Calculated properties

When Na2InGaH4 (Amm2) (+2.4% uniaxial strain along [001], other dimensions held) is calculated with HSE06 (remark: without LO-TO splitting), the highest Γ-point phonon frequency is 1636 cm-1. We ran rVV10 on Sn4F4I3Br (Cm) (remark: without LO-TO splitting) and found that its highest Γ-point phonon frequency is 285 cm-1.